Simulation summary

Formula, System, Method, Remark, Electric quadrupole coupling constant C_Q of the O-17 nucleus [MHz], η_Q
amorphous InGaZnO4, "O atom (bonded to 1 Ga and 2 Zn; 2.84 Å from the defect) at an O vacancy holding two H (charge +2; as one H on metal and a hydroxyl; the missing O was bonded to 3 In and 1 Ga; nearest metals In at 2.1 Å, In at 2.2 Å, Ga at 2.3 Å, In at 2.4 Å and Ga at 3.4 Å)", DFT (r2SCAN), such values missed their lab check; a learned potential made the glass, 5.09, 0.35